Simulation summary

Formula	Symmetry	System	Method	Remark	Average electron effective mass [m_0]	measured
triclinic S1 Se2	P1, triclinic	-3.6% (001) biaxial strain, out-of-plane dimension fixed	N12-SX	-	0.43	-
monoclinic La1 Lu3 O9 Y2	Cm, monoclinic	-	r2SCAN	-	1.09	-
rhombohedral ordered In₀.₄Al₀.₆P	R3m, rhombohedral	(101̄0) biaxial strain, ε = +0.75%	r2SCAN	-	0.36	-
orthorhombic elemental chlorine	Pbca, orthorhombic	at 2 gigapascals	rVV10	doubtful: it relaxed to a cell whose proportions differ from the given one's by over 8%	1.03	-
monoclinic C₆H₄S₄	P2₁/c, monoclinic	-	HISS	doubtful	1.25	-
orthorhombic tridymite (silicon(IV) oxide)	C222₁, orthorhombic	-	WC	-	1.19	SiO2 (amorphous): electron mass 0.5 m_e (film, tunnelling effective mass, thermally grown thin oxide, Fowler-Nordheim tunnelling)
tetragonal Al2 In1 N4 Sc1	I4̄m2, tetragonal	-	r2SCAN	-	0.53	-
orthorhombic Ba1 Li1 Se3 Y1	Cmcm, orthorhombic	-	PBEsol	-	0.44	-
monoclinic Ag3 F7 Ru1	Cm, monoclinic	-	HSE06	-	2.84	-
cubic Al1 Cu1 F4	P4̄3m, cubic	at 4 gigapascals	mBJ	-	0.64	-
trigonal Al1 Ga3 S2 Se2	P3m1, trigonal	-	r2SCAN+D3(BJ)	-	0.51	-
tetragonal ordered BeS₀.₅Se₀.₅	I4̄2d, tetragonal	(100) biaxial strain, ε = -2%	PBEsol	doubtful	0.35	-
cubic As1 F6 Li1 Rb2	Fm3̄m, cubic	uniaxially strained by -1.2% along [001]	r2SCAN	doubtful	1.47	-
rhombohedral Cu1 F6 Rb1	R3̄m, rhombohedral	lattice fixed to that of RbAgF₆	optB88-vdW	doubtful: the gap is so narrow that the bands may be inverted	3.25	-
monoclinic As1 Ga3 In3 P5	Pm, monoclinic	-	r2SCAN+D3(BJ)	doubtful	0.30	-
tetragonal hafnium(IV) oxide	-	uniaxially strained by -1.6% along [110]	PBEsol	-	0.83	-
hexagonal Al1 Ga1 O7 Zn4	P6₃/mmc, hexagonal	(0001) biaxial strain, ε = -3%	PBEsol	-	0.22	-
Mg3OSe2	Immm	-	TPSS	-	0.18	-
orthorhombic C₅H₁₀CdN₄O₄S₂	P2₁2₁2₁, orthorhombic	-	mTASK	doubtful	6.45	-
monoclinic tetrafluorobenzene	P2₁/c, monoclinic	-	r2SCAN+D3(BJ)	-	2.52	-
Hg3BiI3	Pm	-	HSE12	doubtful: the gap is so narrow that the bands may be inverted	0.04	-
monoclinic C₁₀H₈N₆	P2₁, monoclinic	at 1.5 gigapascals	HSE06+D3	-	3.75	-
wolframite indium orthoniobate	-	uniaxially strained by +1.5% along [010]	r2SCAN	doubtful	1.16	-
rhombohedral Al1 In1 Se3	R3m, rhombohedral	-	r2SCAN+D3(BJ)	-	0.15	-
monoclinic S1 Se1 Si1	P2₁/c, monoclinic	uniaxially strained by -2% along [001]	rMS-RPBEl	doubtful	0.72	-
LaTaN2O	Fmmm	+1.5% biaxial strain in the (001) plane	PBEsol	-	0.34	-
tetragonal Ge1 O8 Zr3	I4̄2m, tetragonal	at 4.5 gigapascals	WC	-	1.22	-
tetragonal Cd1 O2 S12 Si4 Sr4 Zn1	P4̄, tetragonal	uniaxially strained by +3% along [100]	r2SCAN+D3(BJ)-ATM	-	0.39	-
tetragonal beryllium monoxide	P4₂/mnm, tetragonal	uniaxially strained by -1% along [100]	r2SCAN-L	-	0.60	-
monoclinic CH₃Cl	P2₁/c, monoclinic	-	HISS+SOC	-	2.42	-
trigonal Ca2 Cl2 Te1	P3̄m1, trigonal	-	LDA (VWN)	-	0.53	-
monoclinic Ag1 Au1 K2 Se2	C2/m, monoclinic	-	PBEsol	doubtful	0.38	-